[SG4] rhombohedral Sn₂Ge₅Te₇ (R-3m) (remark: doubtful: it includes the strain energy of another functional's geometry): formation energy from the elements = -0.1 eV per atom
[DFT (PBEsol)] hexagonal HfPd₂Al (P6₃/mmc): formation energy from the elements = -0.8 eV per atom
[r2SCAN+rVV10] Hg4ZnS4Se (R3m) (remark: doubtful: it includes the strain energy of another functional's geometry): formation energy from the elements = -0.3 eV per atom
[DFT (PBEsol)] hexagonal Ba₅Ga₅Sn (P-6m2): formation energy from the elements = -0.5 eV per atom